Computed values

r2SCAN+rVV10 gives Ni5 Sn1 Te2 (I4/mmm) a volumetric mass density of 8.24 g/cm³, an E_hull (compound itself excluded from the hull) of -31 meV atom⁻¹, a cohesive energy per atom of 4.34 eV atom⁻¹ and an electronic density of states at the Fermi level N(EF) of 0.47 per eV per atom. r²SCAN predicts that Zr2GeN4 (Fd-3m) has a volumetric mass density of 5.91 g/cm³, an E_hull (compound itself excluded from the hull) of 171 meV atom⁻¹, a cohesive energy per atom of 5.99 eV atom⁻¹ and an electronic density of states at the Fermi level N(EF) of 0.12 per eV per atom.